Crystal  Case  Method  Remark  Result
Cu2O(100) with 5.6 bridging OH per nm² (a model of copper's native oxide)  reaction [C4H9S]* + Ru(EtCp)2 → EtCp* + [C4H9S]Ru(EtCp) (Ru(EtCp)2 = bis(ethylcyclopentadienyl)ruthenium) at a full inhibitor layer of butanethiol (bound by BuSH + OH* → C4H9S* + H2O; 5.6 per nm²), 1.43 nm² cell, gas at 10 Pa  transition-state theory on rev-vdW-DF2//r²SCAN+rVV10  not checked against measurements; a surface atom is drawn up, over an unknown barrier; an inhibitor lifts off the surface, over an unknown barrier; from a constrained structure, not a true saddle; with estimated vibrations  log10 of the reaction probability per impingement at T = 250 °C -59.0
gas-phase protolysis Ir(EtCp)(cod) + HI → Ir(cod)I + EtCpH  EtCpH: 1-ethylcyclopentadiene, cod: 1,5-cyclooctadiene  transition-state theory with Eckart tunneling on ωB97M-V//ωB97X-D3(BJ)  this method missed its lab check on rates  decadic logarithm of the fraction of reactive collisions in the infinite-pressure limit at 100 °C -14.2; decadic logarithm of the fraction of reactive collisions in the infinite-pressure limit at 200 °C -12.2; decadic logarithm of the fraction of reactive collisions in the infinite-pressure limit at 300 °C -10.9; decadic logarithm of the fraction of reactive collisions in the infinite-pressure limit at 400 °C -9.9
amorphous SiO2 with 4.1 OH per nm²  reaction O-H* + HfCp(NMe2)3 → O-Hf(C5H5)(NMe2)2* + HNMe2 (HfCp(NMe2)3 = (cyclopentadienyl)tris(dimethylamido)hafnium) at a full inhibitor layer of trimethoxy(propyl)silane (bound by Si(nPr)(OMe)3 + H* → SiC5H13O2* + CH4O; 2.8 per nm²), 1.45 nm² cell, gas at 10 Pa  transition-state theory on ωB97M-V//r²SCAN+rVV10  not checked against measurements; a higher saddle may lie on the way; no saddle was found; one patch of a glass that a learned potential made; the products lie above the transition state; the slab has a lower form; with estimated vibrations  log10 of the reaction probability per impingement at T = 250 °C -28.5
amorphous HfO2 with an OH density of 6.7 per nm², holding the product of O-H* + MoO2Cl2 → O-MoO2Cl* + HCl  reaction MoO2Cl* + H2 → MoHO2* + HCl, 1.19 nm² cell, gas at 10 Pa  transition-state theory on optB88-vdW//r²SCAN+rVV10  not checked against measurements; no saddle was found; one patch of a glass that a learned potential made  log10 of the reaction probability per impingement at T = 250 °C -14.7
amorphous Al2O3 film surface with an areal OH density of 7.2/nm²  reaction [C5H7O2]* + Mo(PhEt)2 → [C5H7O2]Mo(PhEt)* + PhEt (Mo(PhEt)2 = bis(ethylbenzene)molybdenum) at a full inhibitor layer of acetylacetone (enol) (bound by Hacac + OH* → C5H7O2* + H2O; 3.6 per nm²), 1.11 nm² cell, gas at 10 Pa  transition-state theory on r²SCAN+rVV10  not checked against measurements; from a constrained structure, not a true saddle; one patch of a glass that a learned potential made; the slab has a lower form; the top may be a constrained point on the way into the layer; the true top may be higher; with estimated vibrations  log10 of the reaction probability per impingement at T = 250 °C -23.0
hydroxylated m-ZrO2(-111) slab carrying 4.5 bridging OH per nm²  reaction Ru(tmm)(CO)3 → Ru(tmm)(CO)2* + CO (Ru(tmm)(CO)3 = tricarbonyl(trimethylenemethane)ruthenium) at a full inhibitor layer of acetic acid (bound by AcOH + OH* → C2H3O2* + H2O; 4.5 per nm²), less one molecule per cell,, 1.33 nm² cell, gas at 10 Pa  transition-state theory on HSE06-D3(BJ)//r²SCAN+rVV10  not checked against measurements; no saddle was found; the products lie above the transition state; with estimated vibrations  log10 of the reaction probability per impingement at T = 250 °C -14.1
gas-phase reaction HfCpCl3 + C6H5OH → Hf(OC6H5)Cl3 + CpH  second reactant: a molecular model of a phenolic hydroxyl; surface modeled: an oxidised carbon mask, or a resist  transition-state theory with Eckart tunneling on ωB97M-V//ωB97X-D3(BJ)  not checked against measurements  decadic logarithm of the fraction of reactive collisions in the infinite-pressure limit at 100 °C -17.1; decadic logarithm of the fraction of reactive collisions in the infinite-pressure limit at 200 °C -15.0; decadic logarithm of the fraction of reactive collisions in the infinite-pressure limit at 300 °C -13.6; decadic logarithm of the fraction of reactive collisions in the infinite-pressure limit at 400 °C -12.5
bare (110) face of molybdenum  reaction Mo(PhEt)2 → C16H19Mo* + H* (by C-H scission; Mo(PhEt)2 = bis(ethylbenzene)molybdenum) at a full inhibitor layer of pyridine (bound by pyridine → C5H4N* + ½ H2; 4.6 per nm²), less one molecule per cell,, 1.54 nm² cell, gas at 10 Pa  transition-state theory on optB88-vdW//r²SCAN+rVV10  not checked against measurements; a spectator ligand has slipped on or left its metal; a structure isn't fully relaxed; with estimated vibrations  log10 of the reaction probability per impingement at T = 250 °C -13.1